DFT results

With DFT (PBEsol), we obtain for Hf2Nb3MoC4 (P3m1) a heat of formation of -0.40 eV/atom.
Calculations on TiVSi (P4/nmm) with DFT-LDA (remark: doubtful: it includes the strain energy of another functional's geometry) yield a heat of formation of -0.71 eV/atom.
Calculations on Al8Ge (I4/mmm) with SCAN+rVV10 yield a heat of formation of 0.02 eV/atom.
Calculations on Cu2SrSe2 (P-3m1) with MACE-MPA-0+D3(BJ) (machine-learned potential) yield a heat of formation of -0.86 eV/atom.
With DFT (PBEsol), we obtain for Nb3Mo3SiGe (R3) a heat of formation of -0.41 eV/atom.
With optB88-vdW, we obtain for Ca2Ir4ZnGe3 (P-4m2) (remark: doubtful: it includes the strain energy of another functional's geometry) a heat of formation of -0.63 eV/atom.
Calculations on SrAl2ZrO6 (P4/mmm) with DFT (PBEsol) yield a heat of formation of -3.00 eV/atom.
With DFT (r2SCAN), we obtain for AuPd2In2 (I4mm) a heat of formation of -0.28 eV/atom.
With AM05, we obtain for Fe5Al2Si (Fmmm) (remark: doubtful: it includes the strain energy of another functional's geometry) a heat of formation of -0.43 eV/atom.
Calculations on MgPbSn2Te4 (Imma) (Imma chemical order, 46% hetero-pairs) with DFT-LDA (remark: doubtful: it includes the strain energy of another functional's geometry) yield a heat of formation of -0.43 eV/atom.
Calculations on Sr2HfBiO6 (P21/c) with MACE-MPA-0 (machine-learned potential) yield a heat of formation of -2.75 eV/atom.
With AM05, we obtain for BaLaNO (Pca21) (remark: doubtful: it includes the strain energy of another functional's geometry) a heat of formation of -2.03 eV/atom.
With PET-OMAD-S (machine-learned potential), we obtain for Re4Se3Te5 (Cm) (remark: doubtful: it includes the strain energy of another functional's geometry) a heat of formation of -0.01 eV/atom.
Calculations on PdAuIn (Imma) with DFT (PBEsol) yield a heat of formation of -0.29 eV/atom.
Calculations on Ti6CrAl5 (P2/m) with MACE-MPA-0 (machine-learned potential) yield a heat of formation of -0.32 eV/atom.
With DFT (PBEsol), we obtain for Cu4CrTe3Se (Cm) a heat of formation of -0.04 eV/atom.